Calculated properties

HSE06 gives LiCoBeH6 (space group F-43m, No. 216) a computed least direct gap of 4.75 eV. PBE gives V2SiO4 (space group Fd-3m, No. 227) a density of 4.43 g/cm³ and a cohesive energy of 5.96 eV/atom. PBE+U predicts that LiMnFeO3 (space group C222, No. 21) has a formation energy of -2.0 eV per atom. r²SCAN+rVV10 predicts that CuTa2NbSe6 (space group P6322, No. 182) (spin-unpolarized) has a density of 8.23 g/cm³, a cohesive energy of 5.23 eV/atom and a states at Fermi level of 0.57 per eV per atom. HSE06 gives HgPdO2 (space group C2/m, No. 12) a net magnetic moment of 0.0 μB per atom. r²SCAN+D4 predicts that TaI4Br (space group Cc, No. 9) has a volume of 43 Å³ per atom. PBEsol+DMFT at 600 K with a fixed double counting, paramagnetic gives MgMn3CoNi3 (space group R-3m) (double counting: fixed, kelvin: 600) a paramagnet's gap by DMFT of 0.0 eV, a paramagnet's largest lasting local moment along one axis by DMFT of 3.5 μB and a largest instantaneous local moment along one axis by DMFT of 3.69 μB. r²SCAN predicts that Ba3MnS5 (space group P63/m, No. 176) has a density of 4.49 g/cm³, an energy above competing phases of 53 meV/atom and a cohesive energy of 4.53 eV/atom.